First-principles data

Q: What does a mean-field microkinetic model on rev-vdW-DF2 (worse than guessing on published processes) give for thermal (plasma-free) ALD of Mo on Mo(110), MoO2I2 + Al(CH3)3 chemistry (doses: 10 Pa for 2 s then 100 Pa for 10 s, with 5 s purges) (remark: this model missed its lab check; saturation is unsure, as dense layers rebuild the surface; no growth of Mo, with solid C favoured; that may be false, as this functional puts deposition too far uphill)?
A: The net GPC (Mo, 100 °C) is 0.00 atoms/nm², the net GPC (Mo, 200 °C) is 0.00 atoms/nm² and the net GPC (Mo, 300 °C) is 0.00 atoms/nm².